DFT-r2SCAN gives Ta at the Σ7 (0001) twist grain boundary in hcp Ru (on the most open Ru site of the GB, 1 solute/1.33 nm²) (remark: this method missed its lab check) a segregation energy relative to a substitutional site in bulk Ru (negative = favorable segregation) of -0.27 eV.